First-principles data

r²SCAN-D4//ωB97X-D3(BJ) run on dissociative electron ionisation of an isolated RuO₂(OH) molecule into RuO₂⁺, neutral OH and 2 outgoing electrons (remark: not checked against measurements) finished: thermochemical threshold energy at 0 K = 13.33 eV
DFT (r2SCAN) run on low-density a-InGaZnO₄ model with ρ = 5.24 g·cm⁻³, O atom (bonded to 3 In and 1 Ga; 2.30 Å from the defect) at interstitial H (charge -1; as H on metal; nearest metals Ga at 1.6 Å, In at 2.7 Å, Ga at 2.7 Å, Ga at 2.9 Å and Zn at 2.9 Å) (remark: not checked against measurements; a learned potential made the glass; usually not the lowest form at this charge; without the cell's charged background, about 0.2 eV higher per unit of positive charge; with the core hole its sign may differ) finished: initial-state O 1s binding-energy shift (relative to its element's mean in the defect-free film) = 0.19 eV, initial-state O 1s binding-energy shift (relative to the same atom without the defect) = -0.11 eV
PBEsol ΔSCF on r²SCAN+rVV10 geometries run on Co(0001) (clean surface), surface Co atom (bonded to 9 Co, and to Cl of the adsorbate; 0.1 Å above the adsorbate-free surface's top heavy atom; one of 3 alike) beside reacted AlMe2Cl (split into CH3Al (on Co), CH3 (on Co) and Cl (on Co)), adsorption density 1.19 nm⁻² (remark: its lab check passed, but had no case like this; its calibration, in a metal, may not carry over; other products may be lower; about the mean of a spin-split line) finished: core-level Co 2p3/2 binding energy (from the Fermi level, calibrated to one measured line) = 778.15 eV
DFT (PBEsol) run on perovskite cell of 8 BaTiO₃ units with 6 of its titanium atoms replaced by zirconium, one quasi-random cell, stress-free, space group Cmc21, pseudocubic axes a ≤ b ≤ c (remark: the same calculation in PBEsol on the r2SCAN+rVV10 structure missed its lab check) finished: optical permittivity along a = 5.21, optical permittivity along b = 5.21, optical permittivity along c = 5.02
DD-PBE0 on HSE06 geometries run on α-aluminum(III) oxide, Cu_Al, charge -1, spin 1/2, about C1 symmetry, nucleus: Cu with 6 O at 1.92 to 2.16 Å, part of the defect and with the most spin (remark: transition-metal guests' couplings missed their lab check; the orbital term is left out, and may be large) finished: axial ⁶³Cu hyperfine coupling b (A∥ = a + 2b) = 316 MHz
DFT (r2SCAN) run on InSb (indium monoantimonide) (F4̄3m), intrinsic stacking fault (ISF) on (111), 3% tensile strain normal to the plane, including the work done against the constant normal stress (remark: not checked against measurements) finished: fault energy = 27.2 mJ/m²
r²SCAN+rVV10//rev-vdW-DF2 run on CH3CHCH adsorbed on Si-terminated tetragonal MoSi2(112) (remark: the same calculation in rev-vdW-DF2 missed its lab check) finished: formation energy (against CH4(g) and H2(g)) = 2.41 eV
optB86b-vdW on r²SCAN geometries run on Nb4N3 (I4/mmm), Co migration by the vacancy mechanism, on Nb's site, paired with a vacancy of Nb (remark: the same calculation in r2SCAN missed its lab check; a lower path may be missing) finished: activation energy of diffusion at a fixed vacancy concentration = 2.83 eV